When an O atom (neighbours Ga at 1.90 Å (which has 4 O), Ga at 2.04 Å (5 O), Zn at 2.05 Å (4 O); 2.38 Å from the defect) at an O vacancy (charge +2; the missing O was bonded to 2 In, 1 Ga and 1 Zn; nearest metals In at 2.1 Å, Ga at 2.2 Å, Zn at 2.5 Å, Zn at 3.6 Å and In at 3.6 Å) in non-crystalline In–Ga–Zn oxide with [In]:[Ga]:[Zn] = 1:3:2 (1 eV smearing, energy calibration from the experimental ZnO peak position) is calculated with LAK with a full core hole on r2SCAN geometries (remark: not checked against measurements; a learned potential made the glass), the peak cross-section of the O K-edge absorption (1st of 3 peaks) is 0.95 Mb, the peak cross-section of the O K-edge absorption (2nd of 3 peaks) is 0.95 Mb and the peak cross-section of the O K-edge absorption (3rd of 3 peaks) is 0.33 Mb.